Simulation summary

Within SevenNet-l3i5 (machine-learned potential), Ba$_3$Mg$_2$As$_4$ (C2/m) is found to have a shear modulus (VRH average) of 18.66 GPa, a Hill-averaged Young's modulus of 48.00 GPa, a Poisson's ratio (Hill) of 0.286, a longitudinal acoustic velocity (polycrystalline average) of 3.672 km s⁻¹, a polycrystalline transverse sound velocity of 2.010 km s⁻¹ and a Debye temperature derived from elastic moduli of 213.9 K.
Within DFT-LDA, a (110)-oriented surface of SnPtO$_4$ (I4$_1$md) (4.6 Å slab) is found to have an E$_{vac}$ − E$_{VBM}$ of 6.80 eV.
Ti$_2$Mn$_2$Co$_2$SnGe (P$\bar{4}$m2) was studied in HSE06 hybrid DFT, where its calculated E$_{gap}$ equals 1.06 eV.
Within r2SCAN meta-GGA, a (10$\bar{1}$0)-oriented surface of AuAg$_2$In (P$\bar{3}$m1) (13.1 Å slab) (remark: doubtful) is found to have a density of states N(E) averaged over approximately E$_F$ ± 0.2 eV of 0.295 states/eV per atom.
The (010) surface of Mn4GaAl5 (C2/m) (7.9 Å film) was studied in HSE06 hybrid DFT, where its density of states N(E) averaged over approximately E$_F$ ± 0.2 eV equals 0.378 states/eV per atom, its spin polarization near E$_F$ equals -21.53 % and its highest spin moment of any atom equals 4.094 μB.
Within r2SCAN meta-GGA, a (010)-oriented surface of scandium(III) telluride (Sc$_2$Te$_3$) (Immm) (8.7 Å slab) is found to have a surface energy γ of 0.32 J/m^2.
Within MGGAC, a neutral scandium-on-zirconium antisite defect in Sc$_3$Zr$_3$FeBi$_2$ (P$\bar{6}$2m) (periodic cell with 27 atoms) (remark: doubtful: the cells may differ in a second way, such as a distortion that only some of them made, so their differences needn't come from the stated change) is found to have a density of states N(E) averaged over approximately E$_F$ ± 0.4 eV of 0.833 states/eV per atom.
Within HSE06 hybrid DFT, Sc$_2$Rh$_5$GaB$_2$ (P4/mbm) is found to have a density of states N(E) averaged over approximately E$_F$ ± 0.4 eV of 0.209 states/eV per atom.
ZrTiTa$_2$Si$_8$ (C2) was studied in r2SCAN meta-GGA, where its density of states N(E) averaged over approximately E$_F$ ± 0.4 eV equals 0.387 states/eV per atom.
Germanium substituting for phosphorus in Ga$_2$PSb (I$\bar{4}$2d) (on 1 of 10 sublattice sites) was studied in r²SCAN+SOC (remark: doubtful: it includes the strain energy of another functional's geometry), where its substitutional energy equals 1.31 eV.
Within r2SCAN meta-GGA, Pt$_5$PdGe$_2$Si (Amm2) is found to have a unit cell dimension a of 3.614 Å, a unit cell dimension b of 11.43 Å, a unit cell dimension c of 6.558 Å, a mass density of 15.39 g/cm3, a mean NN distance of 2.486 Å and a shortest interatomic contact of 2.453 Å.
The (11-20) surface of In2Ga2STe3 (R3m) (4.1 Å film) was studied in r2SCAN meta-GGA, where its surface energy γ equals 0.09 J/m^2.
Within PET-OMat-S (machine-learned potential), Cr$_2$GaN (R3m) is found to have a bulk modulus B of 151 GPa.
A neutral rhodium monovacancy (next to 12 Rh) in FeRh$_4$ (I4/mmm) (periodic cell with 25 atoms) was studied in HSE06 hybrid DFT (remark: not the ground state; doubtful), where its total spin magnetic moment of the cell equals 25.57 μB.
Within HSE06 hybrid DFT, Cs$_3$RbTl$_2$Cl$_{10}$ (Pmm2) is found to have a calculated E$_{gap}$ of 3.55 eV.
BaPtAl$_2$ (R3m) was studied in SevenNet-0 (machine-learned potential), where its shear modulus (VRH average) equals 24.03 GPa, its Hill-averaged Young's modulus equals 63.59 GPa, its elastic tensor component C$_{11}$ equals 131.0 GPa, its elastic tensor component C$_{12}$ equals 62.60 GPa, its elastic tensor component C$_{13}$ equals 31.15 GPa and its elastic tensor component C$_{33}$ equals 69.15 GPa.
A (100)-oriented surface of La$_3$Ni$_2$N$_3$P$_2$ (I4/mmm) (5.7 Å slab) was studied in vdW-DF3-opt2 (remark: doubtful: it includes the strain energy of another functional's geometry), where its surface energy γ equals 1.68 J/m^2.
A neutral As vacancy in a sheet of AsP (32-atom cell, P-rich) was studied in DFT-LDA (remark: doubtful: it includes the strain energy of another functional's geometry), where its defect formation energy equals 3.16 eV.
Within Stillinger-Weber (force field), Cd$_3$ZnS$_3$Se (Cm) is found to have a mean atomic volume of 24.2 A^3/atom.
U$_3$Pd$_2$PtIn$_3$ (P$\bar{6}$) was studied in optB88-vdW, where its density of states N(E) averaged over approximately E$_F$ ± 0.4 eV equals 1.929 states/eV per atom, its spin polarization near E$_F$ equals 68.85 % and its highest spin moment of any atom equals 2.158 μB.
Ga$_2$AlAs$_3$ (F222) was studied in r2SCAN meta-GGA, where its mean atomic volume equals 18.6 A^3/atom.
Within mBEEF, a (110)-oriented surface of HfIrSn (F$\bar{4}$3m) (4.5 Å slab) is found to have a calculated E$_{gap}$ of 0.00 eV.
Within HSE06 hybrid DFT, Bi$_6$O$_8$ICl (I4/mmm) is found to have a ΔE$_f$ of -1.16 eV/atom.
Within r²SCAN+rVV10, an ultrathin sheet of Cu$_2$CrSe$_4$ (P$\bar{4}$2m) (2-layer slab) is found to have an E$_{vac}$ − E$_{VBM}$ of 5.13 eV.